DFT results

NbCr2Mn3Ru6 [C2/m] by DFT-LDA -> computed E$_{gap}$ 0.00 eV
Ga$_4$Al$_4$As$_5$Sb$_3$ [P3m1], Sn-on-Ga substitution (Sn$_\text{Ga}$) (site 2 of 4), 1 in 12 by N12 (remark: doubtful) -> total spin magnetic moment of the cell 0.224 μ_B, max. atomic spin moment m$_s$ 0.032 μ_B
discandium carbide [P-3m1], Ti-on-Sc substitution (Ti$_\text{Sc}$), 1 in 18 by r2SCAN meta-GGA -> D(E) averaged from about 0.4 eV below to about 0.4 eV above E$_F$ 0.772 states/eV per atom
ScAg$_2$Zn [P4mm], (110) slab, 9.4 Å film by r2SCAN meta-GGA -> average nearest-neighbour interatomic distance 2.755 Å, extent of the slab's atomic coordinates along the surface normal 7.327 Å, closest atom–atom distance 2.679 Å
Heusler TiCu$_2$In, neutral vacancy on the In sublattice (V$_\text{In}$), 32-atom cell, from the pure elements by r2SCAN meta-GGA -> formation energy 2.12 eV
Hf$_2$Mo$_2$C$_3$ [C2/m] by HSE06 hybrid DFT (remark: doubtful: it includes the strain energy of another functional's geometry) -> heat of formation -0.64 eV atom⁻¹
InGaSe2 [C2/m], sheet, 2 layers by HSE12 -> computed E$_{gap}$ 2.39 eV
RuNiCu$_2$ [R3m] by DFT (PBEsol) -> bulk modulus K 216 GPa
nickelous sulfate [Cmcm], neutral S self-interstitial (S$_\text{i}$), 48-atom cell by r2SCAN meta-GGA (remark: not the ground state) -> total spin magnetic moment of the cell 16 μ_B, max. atomic spin moment m$_s$ 1.724 μ_B
Cd$_4$SSe$_2$Te [I-42m], Br-on-Se substitution (Br$_\text{Se}$), 1 in 8 by HSE06 hybrid DFT -> computed maximum bandgap in the neighbourhood of the Fermi energy 1.429 eV, computed energy separation between the highest filled and lowest empty states 0.000 eV
Fe8Sn [I4/mmm], (001) surface, 7.1 Å film by DFT-LDA -> computed E$_{gap}$ 0.00 eV
In$_4$AlPSb$_4$ [Imm2], (100) slab, 4.4 Å film by HISS -> computed minimum vertical band gap 2.033 eV
NaLi$_3$S$_4$ [C222] by r2SCAN meta-GGA -> heat of formation -1.00 eV atom⁻¹
Ga$_2$TeS [C2/m] by LDA (VWN) -> harmonic mean of the directional hole effective masses 0.273 m0
Pb3Sn2SeTe4 [Imm2] by HSE06 hybrid DFT -> unit-cell parameter a 4.504 Å, b-axis length 6.390 Å, cell parameter along the c axis 22.81 Å, calculated density 7.325 g/cc, average nearest-neighbour interatomic distance 3.081 Å, closest atom–atom distance 2.997 Å
BaBF$_5$ [Pmn2$_1$], (100) slab, 9.9 Å film by r2SCAN meta-GGA -> surface energy σ 0.40 J m-2
TiPtSe$_4$, In-on-Ti substitution (In$_\text{Ti}$) in a sheet, 1 in 6 by vdW-DF-cx -> workfunction 5.50 eV
ZrSnS2Se2 [C2/m], sheet, 3 layers by rVV10 -> D(E) averaged from about 0.2 eV below to about 0.2 eV above E$_F$ 0.223 states/eV per atom
MgZn$_2$O$_3$ [P-3m1], (11-20) slab, 6.0 Å film by HSE06 hybrid DFT -> valence band maximum below the vacuum level 5.84 eV
HfNiCuIn [P-3m1], neutral Ni antisite on the Cu site (Ni$_\text{Cu}$), 32-atom cell, from the pure elements by r2SCAN meta-GGA -> formation energy -0.36 eV
Rb$_3$TiCl$_6$ [R-3] by AK13 -> max. atomic spin moment m$_s$ 0.963 μ_B
Ca2La3Ir2 [C2/m] by DFT (PBEsol) -> heat of formation -0.43 eV atom⁻¹
MnFe$_3$Co [Cm] by HSE06 hybrid DFT (remark: doubtful: it includes the strain energy of another functional's geometry) -> heat of formation 0.16 eV atom⁻¹
Ba$_2$ZnBi$_2$ [Cmc2$_1$], (100) slab, 9.7 Å film by HISS -> computed E$_{gap}$ 0.87 eV